DFT results

Task: estimate the r2SCAN+rVV10 result for a-B54N46 (at.%, ρ = 2.151 g/cm³) (remark: a learned potential made the glass).
Answer: pressure -1.5 GPa